Computed values

## wurtzite beryllia (#186), interstitial Cu, at the energy minimum of the migration path
r2SCAN results
remark: a rival form or path lies close; not checked against measurements
relaxation volume in charge state 0: 18.6 Å^3

## cubic BAs (F-43m), Ti on B's site, in its lowest form at each charge
HSE06 results
remark: not checked against measurements
V_rel (q = +1, E_F = VBM): 14.2 Å^3
relaxation volume (charge state +1, electron reservoir at the CBM): 13.1 Å^3
sensitivity of the defect formation energy to biaxial tensile strain in the (001) plane, charge state +1, electron chemical potential at the VBM: -196 meV/%
strain sensitivity of the defect formation energy under [110] uniaxial tensile stress, signed minimum over orientations (q = +1, Fermi level at VBM): -170 meV/%
max ∂E_form/∂ε for [110] uniaxial stress, tension positive, maximum taken over orientations, charge state q = +1, ε_F = VBM: -22 meV/%

## bixbyite In2O3 (Ia-3), Ga on In's site next to a vacancy of O, in its lowest form at each charge
HSE06 results
remark: not checked against measurements
V_rel (q = +2, E_F = VBM): -4.7 Å^3
relaxation volume (charge state +2, electron reservoir at the CBM): 7.1 Å^3
min. slope of formation energy vs. (001) biaxial tensile strain across orientational variants of the defect, q = +2, E_F = VBM: 49 meV/%
upper bound over defect orientations of the formation energy change per unit tensile biaxial strain in the (001) plane, charge +2, Fermi level at VBM: 53 meV/%
strain sensitivity of the defect formation energy under [110] uniaxial tensile stress, signed minimum over orientations (q = +2, Fermi level at VBM): -7 meV/%
max ∂E_form/∂ε for [110] uniaxial stress, tension positive, maximum taken over orientations, charge state q = +2, ε_F = VBM: 44 meV/%

## 4H-carborundum, antisite C on the Si sublattice adjacent to a Sc atom occupying a Si lattice site, most favourable atomic arrangement for each defect charge
HSE06 results
remark: not checked against measurements
relaxation volume in charge state 0: 4.3 Å^3
biaxial strain coefficient of the formation energy, (001) plane, tensile strain positive, charge state q = 0: -215 meV/%
strain sensitivity of the defect formation energy under [100] uniaxial tensile stress, signed minimum over orientations (q = 0): -135 meV/%
dE_f/dε for uniaxial stress ∥ [100] (ε > 0 in tension, q = 0, max. over orientations): 15 meV/%

## rutile stannic oxide (#136), Nb atom occupying a Sn lattice site adjacent to a Zn atom occupying a Sn lattice site, most favourable atomic arrangement for each defect charge
HSE06 results
remark: not checked against measurements
V_rel (q = -1, E_F = VBM): -0.1 Å^3
relaxation volume (charge state -1, electron reservoir at the CBM): -8.9 Å^3
sensitivity of the defect formation energy to biaxial tensile strain in the (001) plane, charge state -1, electron chemical potential at the VBM: -25 meV/%
slope of defect formation energy vs. tensile strain, uniaxial stress along [100], charge -1, Fermi level at the valence band edge: -5 meV/%

## HfZrO4 (hafnium zirconate) (#7), C atom occupying an O lattice site adjacent to a La atom occupying a Zr lattice site, ordered alloy, lowest-energy configuration for each charge state
r2SCAN results
remark: not checked against measurements
relaxation volume in charge state 0: 15.6 Å^3

## Nb (Im-3m), Ta on Nb's site
r2SCAN results
remark: the same calculation in PBEsol missed its lab check
trace of the relaxation volume tensor: 0.0 Å^3
biaxial strain coefficient of the formation energy, (110) plane, tensile strain positive: 0 meV/%
dE_f/dε (uniaxial stress ∥ [100], tensile ε > 0): 0 meV/%

## zircon-type hafnium orthosilicate, B atom occupying a Si lattice site adjacent to a Ti atom occupying a Hf lattice site, most favourable atomic arrangement for each defect charge
HSE06 results
remark: the pair may not be bound; not checked against measurements
V_rel (q = -2, E_F = VBM): -5.8 Å^3
relaxation volume (charge state -2, electron reservoir at the CBM): -13.7 Å^3

## cubic boron nitride, Mg atom occupying a B lattice site adjacent to interstitial H, most favourable atomic arrangement for each defect charge
HSE06 results
remark: not checked against measurements
V_rel (q = -2, E_F = VBM): 14.8 Å^3
relaxation volume (charge state -2, electron reservoir at the CBM): 13.8 Å^3
min. slope of formation energy vs. (001) biaxial tensile strain across orientational variants of the defect, q = -2, E_F = VBM: -595 meV/%
upper bound over defect orientations of the formation energy change per unit tensile biaxial strain in the (001) plane, charge -2, Fermi level at VBM: -561 meV/%
strain sensitivity of the defect formation energy under [110] uniaxial tensile stress, signed minimum over orientations (q = -2, Fermi level at VBM): -318 meV/%
max ∂E_form/∂ε for [110] uniaxial stress, tension positive, maximum taken over orientations, charge state q = -2, ε_F = VBM: -278 meV/%

## ZrSi2 (zirconium disilicide) (#63), He bound to the Zr vacancy, helium with 10 Si in its first coordination shell
r2SCAN results
remark: rough, from a coarse k-mesh
trace of the relaxation volume tensor: -4.8 Å^3

## Ta (tantalum metal) (#229), interstitial He, ground-state configuration, He adjacent to 4 Ta
r2SCAN results
remark: rough, from a coarse k-mesh
trace of the relaxation volume tensor: 5.8 Å^3

## theta-Al2O3 (C2/m), Hf on Al's site next to a vacancy of Al, in its lowest form at each charge
r2SCAN results
remark: not checked against measurements
V_rel (q = -1, E_F = VBM): 7.2 Å^3
relaxation volume (charge state -1, electron reservoir at the CBM): 0.1 Å^3

## hexagonal La2O3 (P-3m1), Zr on La's site next to a vacancy of O, in its lowest form at each charge
r2SCAN results
remark: not checked against measurements
V_rel (q = +3, E_F = VBM): -2.5 Å^3
relaxation volume (charge state +3, electron reservoir at the CBM): -1.6 Å^3
sensitivity of the defect formation energy to biaxial tensile strain in the (001) plane, charge state +3, electron chemical potential at the VBM: 230 meV/%
strain sensitivity of the defect formation energy under [100] uniaxial tensile stress, signed minimum over orientations (q = +3, Fermi level at VBM): 43 meV/%
max ∂E_form/∂ε for [100] uniaxial stress, tension positive, maximum taken over orientations, charge state q = +3, ε_F = VBM: 45 meV/%

## wurtzite AlN (P63mc), B on Al's site next to Zr on Al's site, in its lowest form at each charge
DD-r2SCAN results
remark: not checked against measurements
V_rel (q = +1, E_F = VBM): -1.8 Å^3
relaxation volume (charge state +1, electron reservoir at the CBM): 5.2 Å^3
sensitivity of the defect formation energy to biaxial tensile strain in the (001) plane, charge state +1, electron chemical potential at the VBM: 77 meV/%
strain sensitivity of the defect formation energy under [100] uniaxial tensile stress, signed minimum over orientations (q = +1, Fermi level at VBM): 14 meV/%
max ∂E_form/∂ε for [100] uniaxial stress, tension positive, maximum taken over orientations, charge state q = +1, ε_F = VBM: 34 meV/%

## monoclinic ZrO2 (P21/c), C on O's site next to Sr on Zr's site, in its lowest form at each charge
HSE06 results
remark: not checked against measurements
relaxation volume in charge state 0: 13.8 Å^3
biaxial strain coefficient of the formation energy, (001) plane, tensile strain positive, charge state q = 0: -136 meV/%
dE_f/dε (uniaxial stress ∥ [100], tensile ε > 0, q = 0): -64 meV/%

## wurtzite gallium(III) nitride, B atom occupying a Ga lattice site adjacent to a missing Ga atom, most favourable atomic arrangement for each defect charge
r2SCAN results
remark: the spin is unsure; not checked against measurements
relaxation volume in charge state 0: -10.4 Å^3
biaxial strain coefficient of the formation energy, (001) plane, tensile strain positive, charge state q = 0: 170 meV/%
strain sensitivity of the defect formation energy under [100] uniaxial tensile stress, signed minimum over orientations (q = 0): 15 meV/%
dE_f/dε for uniaxial stress ∥ [100] (ε > 0 in tension, q = 0, max. over orientations): 88 meV/%

## β-trisilicon tetranitride, antisite Si on the N sublattice adjacent to antisite Si on the N sublattice, most favourable atomic arrangement for each defect charge
DD-r2SCAN results
remark: not checked against measurements
V_rel (q = -2, E_F = VBM): 22.4 Å^3
relaxation volume (charge state -2, electron reservoir at the CBM): 17.9 Å^3
sensitivity of the defect formation energy to biaxial tensile strain in the (001) plane, charge state -2, electron chemical potential at the VBM: -517 meV/%
strain sensitivity of the defect formation energy under [100] uniaxial tensile stress, signed minimum over orientations (q = -2, Fermi level at VBM): -411 meV/%
max ∂E_form/∂ε for [100] uniaxial stress, tension positive, maximum taken over orientations, charge state q = -2, ε_F = VBM: 189 meV/%

## Ta5N6 (#193), interstitial O diffusion, O at the maximum of the energy profile for [001] diffusion, with 1 N and 2 Ta as neighbors
r2SCAN results
remark: the real crystal is probably full of vacancies, unlike this ideal one; rough, from a coarse k-mesh
trace of the relaxation volume tensor: 10.6 Å^3

## sinoite (disilicon dinitride oxide), Al atom occupying a Si lattice site adjacent to interstitial H, most favourable atomic arrangement for each defect charge
r2SCAN results
remark: the pair may not be bound; not checked against measurements
V_rel (q = -2, E_F = VBM): 13.8 Å^3
relaxation volume (charge state -2, electron reservoir at the CBM): -7.4 Å^3
sensitivity of the defect formation energy to biaxial tensile strain in the (001) plane, charge state -2, electron chemical potential at the VBM: -169 meV/%
slope of defect formation energy vs. tensile strain, uniaxial stress along [100], charge -2, Fermi level at the valence band edge: -105 meV/%

## zinc-blende gallium(III) arsenide, antisite Ga on the As sublattice adjacent to a Si atom occupying an As lattice site, most favourable atomic arrangement for each defect charge
r2SCAN results
V_rel (q = -1, E_F = VBM): 3.5 Å^3
relaxation volume (charge state -1, electron reservoir at the CBM): -14.2 Å^3
min. slope of formation energy vs. (001) biaxial tensile strain across orientational variants of the defect, q = -1, E_F = VBM: -44 meV/%
upper bound over defect orientations of the formation energy change per unit tensile biaxial strain in the (001) plane, charge -1, Fermi level at VBM: 34 meV/%
strain sensitivity of the defect formation energy under [110] uniaxial tensile stress, signed minimum over orientations (q = -1, Fermi level at VBM): -44 meV/%
max ∂E_form/∂ε for [110] uniaxial stress, tension positive, maximum taken over orientations, charge state q = -1, ε_F = VBM: 76 meV/%

## zinc-blende cadmium(II) telluride, missing Cd atom adjacent to a missing Te atom, most favourable atomic arrangement for each defect charge
r2SCAN results
remark: not checked against measurements
V_rel (q = +2, E_F = VBM): 24.7 Å^3
relaxation volume (charge state +2, electron reservoir at the CBM): 50.2 Å^3
min. slope of formation energy vs. (001) biaxial tensile strain across orientational variants of the defect, q = +2, E_F = VBM: -68 meV/%
upper bound over defect orientations of the formation energy change per unit tensile biaxial strain in the (001) plane, charge +2, Fermi level at VBM: 14 meV/%
strain sensitivity of the defect formation energy under [110] uniaxial tensile stress, signed minimum over orientations (q = +2, Fermi level at VBM): -42 meV/%
max ∂E_form/∂ε for [110] uniaxial stress, tension positive, maximum taken over orientations, charge state q = +2, ε_F = VBM: 23 meV/%

## low quartz (silicon dioxide), C atom occupying an O lattice site adjacent to interstitial Cu, most favourable atomic arrangement for each defect charge
r2SCAN results
remark: not checked against measurements
relaxation volume in charge state 0: 25.3 Å^3

## face-centered cubic gold, Nb substitutional adjacent to an Au vacancy, at the energy minimum of the migration path
RPBE results
remark: the same calculation in PBEsol missed its lab check
trace of the relaxation volume tensor: -7.5 Å^3

## diamond cubic elemental silicon (#227), Bi substitutional adjacent to interstitial Cl, most favourable atomic arrangement for each defect charge
HSE06 results
relaxation volume in charge state 0: 32.5 Å^3
(dE_f/dε_∥)_min over orientations, (001) biaxial strain, tension positive, q = 0: -261 meV/%
largest (most positive or least negative) strain derivative of the formation energy among defect orientations, (001) biaxial tension, q = 0: -228 meV/%
strain sensitivity of the defect formation energy under [110] uniaxial tensile stress, signed minimum over orientations (q = 0): -174 meV/%
dE_f/dε for uniaxial stress ∥ [110] (ε > 0 in tension, q = 0, max. over orientations): -65 meV/%

## zircon (ZrSiO4), Al atom occupying a Si lattice site adjacent to a P atom occupying a Si lattice site, most favourable atomic arrangement for each defect charge
r2SCAN results
remark: the pair may not be bound; not checked against measurements
V_rel (q = -2, E_F = VBM): 11.0 Å^3
relaxation volume (charge state -2, electron reservoir at the CBM): 2.2 Å^3
sensitivity of the defect formation energy to biaxial tensile strain in the (001) plane, charge state -2, electron chemical potential at the VBM: -62 meV/%
strain sensitivity of the defect formation energy under [100] uniaxial tensile stress, signed minimum over orientations (q = -2, Fermi level at VBM): -41 meV/%
max ∂E_form/∂ε for [100] uniaxial stress, tension positive, maximum taken over orientations, charge state q = -2, ε_F = VBM: -19 meV/%

## CuAu-I ordered InGaAs2, Y atom occupying a Ga lattice site, ordered alloy, lowest-energy configuration for each charge state
DD-r2SCAN results
remark: not checked against measurements
relaxation volume in charge state 0: 21.4 Å^3
biaxial strain coefficient of the formation energy, (001) plane, tensile strain positive, charge state q = 0: -122 meV/%
dE_f/dε for uniaxial stress along tetragonal [100], tension positive, charge state 0: -60 meV/%

## monoclinic gallia, Fe atom occupying a Ga lattice site adjacent to interstitial H, most favourable atomic arrangement for each defect charge
HSE06 results
remark: not checked against measurements
relaxation volume in charge state 0: 6.3 Å^3

## cuprite dicopper oxide, Cl atom occupying an O lattice site adjacent to a Na atom occupying a Cu lattice site, most favourable atomic arrangement for each defect charge
HSE06 results
remark: not checked against measurements
V_rel (q = +1, E_F = VBM): 27.5 Å^3
relaxation volume (charge state +1, electron reservoir at the CBM): 31.3 Å^3
min. slope of formation energy vs. (001) biaxial tensile strain across orientational variants of the defect, q = +1, E_F = VBM: -60 meV/%
upper bound over defect orientations of the formation energy change per unit tensile biaxial strain in the (001) plane, charge +1, Fermi level at VBM: -58 meV/%
strain sensitivity of the defect formation energy under [110] uniaxial tensile stress, signed minimum over orientations (q = +1, Fermi level at VBM): -30 meV/%
max ∂E_form/∂ε for [110] uniaxial stress, tension positive, maximum taken over orientations, charge state q = +1, ε_F = VBM: -11 meV/%

## diamond-cubic germanium (#227), Be substitutional, most favourable atomic arrangement for each defect charge
HSE06 results
V_rel (q = -2, E_F = VBM): -9.8 Å^3
relaxation volume (charge state -2, electron reservoir at the CBM): -26.1 Å^3
sensitivity of the defect formation energy to biaxial tensile strain in the (001) plane, charge state -2, electron chemical potential at the VBM: 58 meV/%
slope of defect formation energy vs. tensile strain, uniaxial stress along [110], charge -2, Fermi level at the valence band edge: 28 meV/%

## sphalerite (zinc(II) sulfide), Co atom occupying a Zn lattice site, most favourable atomic arrangement for each defect charge
r2SCAN results
remark: not checked against measurements
relaxation volume in charge state 0: -2.1 Å^3
biaxial strain coefficient of the formation energy, (001) plane, tensile strain positive, charge state q = 0: 8 meV/%
dE_f/dε (uniaxial stress ∥ [110], tensile ε > 0, q = 0): 4 meV/%

## rock-salt magnesia, Ga atom occupying a Mg lattice site adjacent to interstitial H, most favourable atomic arrangement for each defect charge
r2SCAN results
remark: not checked against measurements
relaxation volume in charge state 0: 11.7 Å^3
biaxial strain coefficient of the formation energy, (001) plane, tensile strain positive, charge state q = 0: -169 meV/%
strain sensitivity of the defect formation energy under [110] uniaxial tensile stress, signed minimum over orientations (q = 0): -103 meV/%
dE_f/dε for uniaxial stress ∥ [110] (ε > 0 in tension, q = 0, max. over orientations): -57 meV/%

## zinc-blende InP (F-43m), Mg on In's site next to N on P's site, in its lowest form at each charge
DD-r2SCAN results
V_rel (q = -1, E_F = VBM): -29.3 Å^3
relaxation volume (charge state -1, electron reservoir at the CBM): -43.4 Å^3
sensitivity of the defect formation energy to biaxial tensile strain in the (001) plane, charge state -1, electron chemical potential at the VBM: 118 meV/%
strain sensitivity of the defect formation energy under [110] uniaxial tensile stress, signed minimum over orientations (q = -1, Fermi level at VBM): 57 meV/%
max ∂E_form/∂ε for [110] uniaxial stress, tension positive, maximum taken over orientations, charge state q = -1, ε_F = VBM: 60 meV/%